Calculated properties

We ran PET-OMat-S (machine-learned potential) on NaHf2N3 (sodium hafnium nitride) (space group P-3m1, No. 164) and found that its average lattice thermal conductivity at 300 K is 15.49 W m-1 K-1, its κ_lat ⊥ c at 300 K is 20.98 W m-1 K-1, its c-axis lattice thermal conductivity at 300 K is 4.501 W m-1 K-1 and its directionally averaged lattice thermal conductivity at 300 K without isotope scattering is 15.62 W m-1 K-1.

When Si4C3Ge (space group P-43m, No. 215) (-1.5% biaxial strain parallel to (001)) is calculated with r²SCAN+D3(BJ) (remark: doubtful: the k-mesh, or the interpolation on it, may be too coarse), the density of states within about 0.2 eV of the Fermi energy is 0.116 states/eV per atom.